First-principles data

transition-state theory on r²SCAN+rVV10 predicts that H2 adsorbed on methylated amorphous SiO2 (a model of SiOCH), with 2.8 Si-CH3 and 1.4 OH per nm², carrying the product of O-H* + Mo(NtBu)2(NMe2)2 → O-Mo(NtBu)2(NMe2)* + HNMe2 (1.45 nm² cell) (remark: not checked against measurements; one patch of a glass that a learned potential made; the reference surface relaxed to a lower form; the slab may have a lower form) has a base-10 logarithm of the rate constant for desorption of the intact molecule in s⁻¹ at 450 °C of 13.1.